Calculated properties

We ran HSE06 on Ti<sub>2</sub>GeO<sub>6</sub> (#87) and found that its calculated E<sub>g</sub> (direct) is 4.05 eV. Experiment gives BaHf0.5Ti0.5O3 (alloy, amorphous) an optical gap of 4.6 eV (film, direct allowed transition fit, spectroscopic ellipsometry). We ran r2SCANh on Ba<sub>2</sub>HfTiO<sub>6</sub> (#225) and found that its calculated E<sub>g</sub> (direct) is 3.77 eV, its bandgap calculated with spin–orbit coupling (SOC) is 3.74 eV, its theoretical density is 7.34 g cm⁻³ and its signed distance to the hull of all other phases (positive above) is 4 meV/atom. When Ba<sub>3</sub>Tb<sub>2</sub>O<sub>6</sub> (#136) is calculated with HSE06 (remark: 4f levels left out), the calculated E<sub>g</sub> (direct) is 4.11 eV. When Ag3AuIn2(SO4)6 (P-1) is calculated with r2SCANh, the calculated E<sub>g</sub> (direct) is 1.49 eV, the theoretical density is 4.51 g cm⁻³ and the signed distance to the hull of all other phases (positive above) is 22 meV/atom. We ran HSE06 on Al3AsS3 (C2221) and found that its calculated E<sub>g</sub> (direct) is 3.02 eV. When Re$_{2}$Se$_{3}$S (P$\bar{1}$) is calculated with HSE06, the calculated E<sub>g</sub> (direct) is 1.89 eV and the bandgap calculated with spin–orbit coupling (SOC) is 1.62 eV. We ran HSE06 on ordered Sc<sub>2</sub>Se<sub>2.5</sub>S<sub>0.5</sub> (#12) and found that its calculated E<sub>g</sub> (direct) is 0.59 eV and its bandgap calculated with spin–orbit coupling (SOC) is 0.40 eV. When LaYCu<sub>2</sub>O<sub>2</sub>Se<sub>2</sub> (#99) is calculated with HSE06, the calculated E<sub>g</sub> (direct) is 2.36 eV and the bandgap calculated with spin–orbit coupling (SOC) is 2.27 eV. When GaAl5O9 (C2/m) is calculated with HSE06, the calculated E<sub>g</sub> (direct) is 5.87 eV. When Si<sub>2</sub>OTeF<sub>4</sub> (#63) is calculated with HSE06, the calculated E<sub>g</sub> (direct) is 4.40 eV. When SbI (#12) is calculated with HSE06, the calculated E<sub>g</sub> (direct) is 1.49 eV. We ran HSE06 on CsMgAs (P4/nmm) and found that its calculated E<sub>g</sub> (direct) is 1.92 eV and its bandgap calculated with spin–orbit coupling (SOC) is 1.77 eV.